Calculated properties

wurtzite gallium(III) nitride, Li(Ga)-Li(i) associate, charge 0, spin 1/2, about Cs symmetry, nucleus: Ga with 4 N at 1.91 to 1.97 Å and 1 Li at 2.62 Å, 1.97 Å from the atom with the most spin, mean of 2 alike | hybrid DFT (HSE06) (remark: the isotropic part lacks core polarization) | A_iso(⁶⁹Ga) -93.3 MHz | axial hyperfine coupling constant b of ⁶⁹Ga (with A∥ = a + 2b) 1.84 MHz
β-gallium(III) oxide [C2/m, No. 12], Zn(Ga)-Li(i) associate, charge +1, spin 1/2, on the Ga site with 4 O at a mean 1.84 Å, about C1 symmetry, nucleus: Ga with 4 O at 1.82 to 1.89 Å, 3.24 Å from the atom with the most spin | hybrid DFT (HSE06) (remark: the isotropic part lacks core polarization) | A_iso(⁶⁹Ga) -35.3 MHz | axial hyperfine coupling constant b of ⁶⁹Ga (with A∥ = a + 2b) -0.51 MHz
zinc-blende gallium(III) phosphide, Cr(Ga), charge -2, spin 5/2, about Td symmetry, nucleus: Ga with 4 P at 2.36 to 2.37 Å, 5.44 Å from the atom with the most spin, mean of 6 alike | DD-PBE0 on HSE06 geometries (remark: the isotropic part lacks core polarization) | A_iso(⁶⁹Ga) 1.26 MHz | axial hyperfine coupling constant b of ⁶⁹Ga (with A∥ = a + 2b) 0.09 MHz
ZB gallium(III) arsenide, Ga(As)-N(As) associate, charge -1, spin 1/2, about C1 symmetry, nucleus: Ga with 4 Ga at 2.38 to 2.50 Å, part of the defect and with the most spin | r2SCAN on HSE06 geometries (remark: the isotropic part lacks core polarization; in a test radical the isotropic part was over 25% off the all-electron value) | A_iso(⁶⁹Ga) -87.4 MHz | axial hyperfine coupling constant b of ⁶⁹Ga (with A∥ = a + 2b) 78.2 MHz
HZO (HfZrO4) [Pc, No. 7], F(O)-Ga(Hf) associate, polar orthorhombic phase, Hf and Zr in alternate (001) planes, charge +1, spin 1/2, on the O site with 2 Hf and 1 Zr at a mean 2.11 Å, about C1 symmetry, nucleus: Ga with 5 O at 1.89 to 2.05 Å, part of the defect, 2.02 Å from the atom with the most spin | PBEsol on HSE06 geometries (remark: a lower, rearranged state exists; the isotropic part lacks core polarization) | A_iso(⁶⁹Ga) -74.4 MHz | axial hyperfine coupling constant b of ⁶⁹Ga (with A∥ = a + 2b) -0.84 MHz
magnesia (MgO) [Fm-3m, No. 225], F(O)-Ga(Mg) associate, charge +1, spin 1/2, about C4v symmetry, nucleus: Ga with 5 O at 1.94 to 2.15 Å, part of the defect and with the most spin | PBEsol on HSE06 geometries (remark: this charge is never the stable one; the isotropic part lacks core polarization) | A_iso(⁶⁹Ga) 5540 MHz | axial hyperfine coupling constant b of ⁶⁹Ga (with A∥ = a + 2b) 34.5 MHz
monoclinic ZrO2 [P21/c], Ga on Zr's site, charge +2, spin 3/2, about C1 symmetry, nucleus: Ga with 5 O at 1.87 to 2.17 Å, part of the defect, 2.17 Å from the atom with the most spin | hybrid DFT (HSE06) (remark: a lower, rearranged state exists; the isotropic part lacks core polarization) | A_iso(⁶⁹Ga) -36.1 MHz | axial hyperfine coupling constant b of ⁶⁹Ga (with A∥ = a + 2b) 0.41 MHz
wurtzite aluminum nitride, Ga(Al)-Ti(Al) associate, charge 0, spin 1/2, about C1 symmetry, nucleus: Ga with 4 N at 1.93 to 1.96 Å, part of the defect, 3.19 Å from the atom with the most spin | PBEsol on HSE06 geometries (remark: the isotropic part lacks core polarization) | A_iso(⁶⁹Ga) 94.5 MHz | axial hyperfine coupling constant b of ⁶⁹Ga (with A∥ = a + 2b) 3.98 MHz